## 1L-GaSe in contact with gold(111)
r2SCAN+rVV10 with HSE06 band edges results
remark: this method failed a lab check: a barrier's change between two contacts, against spectra
electron barrier: 1.08 eV
hole barrier: 1.91 eV

## molybdenum disulfide (0001) (P6₃/mmc) on top of thallium chloride (100) (Pm3̄m)
r2SCAN+rVV10 results
work of separation: 0.227 J/m²
shortest distance across: 3.43 Å
interface dipole: 0.169 eV

## Nb₃MoB₈ in #191
r2SCAN results
formation energy: -0.6 eV per atom

## strontium chloride (111) (Fm3̄m)/BaMg₂Sb₂(0001) (P3̄m1) heterointerface, lattice match 2
r2SCAN+rVV10 with HSE06 band edges results
valence offset (film less substrate): -4.55 eV
conduction offset (film less substrate): 0.933 eV

## Fm-3m LiI(100) on F-43m ScNiBi(100), fit 3
r2SCAN+rVV10 results
work of separation: 1.00 J/m²
shortest distance across: 2.69 Å
interface dipole: -1.07 eV

## P4/nmm PbBrF(001) on F-43m SiC(110)
r2SCAN+rVV10 with HSE06 band edges results
valence offset (film less substrate): -1.57 eV
conduction offset (film less substrate): -0.535 eV

## boron nitride (0001) (P6₃/mmc) on top of silicon(111) (Fd3̄m)
r2SCAN+rVV10 results
shortest distance across: 3.01 Å

## lithium telluride (111) (Fm3̄m) on top of calcium iodide (0001) (P3̄m1)
r2SCAN+rVV10 results
work of separation: 0.216 J/m²
shortest distance across: 2.99 Å
interface dipole: 0.391 eV

## silicon/Ge₁₋ₓSnₓ (x = 0.09375) heterostructure, strained to Si₀.₆₈₇₅Ge₀.₃₁₂₅ (001)
HSE06 with spin–orbit coupling results
electron barrier from the first layer into the second: 0.515 eV
hole barrier from the first layer into the second: -1.11 eV
computed first layer's gap: 0.918 eV
computed second layer's gap: 0.328 eV

## yttrium dodecaboride (110) (Fm3̄m) on top of strontium oxide (100) (Fm3̄m), lattice match 2
r2SCAN+rVV10 results
remark: this method failed a lab check: work of separation
work of separation: 1.48 J/m²

## Pmc21 AlGaN2(010) [wurtzite (10-10)] on Pna21 ZnSiN2(100)
r2SCAN+rVV10 with HSE06 band edges results
valence offset (film less substrate): -0.0800 eV
conduction offset (film less substrate): -0.571 eV

## gallium oxide (011̄2) (R3̄c)/tellurium trioxide (011̄2) (R3̄c) heterointerface, lattice match 2
r2SCAN+rVV10 with HSE06 band edges results
valence offset (film less substrate): 0.856 eV
conduction offset (film less substrate): 2.34 eV